DFT results

Calculations on the v_Ta⁰ defect (site 1 of 2) in tetragonal Ta2MoAlN2 in P4/nmm, No. 129 (48-atom cell) with DFT (r2SCAN) yield an electronic density of states near the Fermi level (within about 0.4 eV) of 0.302 states/eV per atom.
Calculations on the (11-20) surface of MgHgBeS3 in P3m1 (7.7 Å film) with WC yield a theoretical energy gap of 1.9 eV.
With HISS, we obtain for CaO in P63/mmc a theoretical smallest direct gap of 5.330 eV. When CaO (phase not stated) is measured, the smallest direct gap is 6.88 eV (2 K, at X).
With hybrid DFT (HSE06), we obtain for the (11-20) surface of Sc2BiTe in R-3m (4.2 Å film) a workfunction of 3.5 eV.